InVNAs in P3m1 by DFT-LDA → magnetic moment 0.0 μB per atom